C diffusion along the coincidence-site-lattice interface between Ru(0001) and Ti-terminated TiN(111) (surface cell ratio 16:13, misorientation 13.9°, ε1 = 0.3% and ε2 = 0.3% in TiN) was studied in PBEsol (remark: the same calculation in r2SCAN missed its lab check; an idealized interface), where its Em of interstitial C along [2-1-10] equals 2.58 eV and its Em of interstitial C along [01-10] equals 2.58 eV.